{"compound": "orthorhombic Cs2TiS3", "space_group": "Cmcm", "method": "r2SCAN+rVV10", "formation energy [eV per atom]": -1.7}
{"compound": "triclinic Cu12SnSi5O18", "space_group": "P1", "system": "no spin", "method": "B3LYP", "formation energy [eV per atom]": -1.6}
{"compound": "tetragonal sodium trioxovanadate(V) (NaVO3)", "space_group": "P4mm", "method": "r2SCAN+rVV10", "formation energy [eV per atom]": -2.5, "experiment": "NaVO3 (C2/c): formation enthalpy -1147.7 kJ/mol (298 K)"}
{"compound": "monoclinic CsTa13GaBi4", "space_group": "P2/m", "method": "DFT (r2SCAN)", "formation energy [eV per atom]": 0.0}
{"compound": "tetragonal Ta3W4C2", "space_group": "I4/mmm", "method": "DFT (r2SCAN)", "formation energy [eV per atom]": -0.3}
{"compound": "Au4SnS2F4", "space_group": "P4/mnc", "method": "r2SCAN+rVV10", "formation energy [eV per atom]": -1.0}
{"compound": "orthorhombic Sc2Ti3Si4", "space_group": "Pnma", "method": "DFT (LDA)", "formation energy [eV per atom]": -0.9}
{"compound": "hexagonal HoAuO2", "space_group": "P63/mmc", "method": "DFT (r2SCAN)", "formation energy [eV per atom]": -2.5}
{"compound": "rhombohedral Zr3Sb2N2", "space_group": "R-3m", "method": "DFT (r2SCAN)", "formation energy [eV per atom]": -1.2}
{"compound": "cubic Co2Sc2O7", "space_group": "Fd-3m", "method": "DFT (r2SCAN)", "formation energy [eV per atom]": -2.3}
{"compound": "tungsten aluminium boride MAB phase", "method": "DFT (r2SCAN)", "formation energy [eV per atom]": -0.3}
{"compound": "monoclinic Ni3W7O20", "space_group": "C2/m", "method": "DFT (r2SCAN)", "formation energy [eV per atom]": -2.0}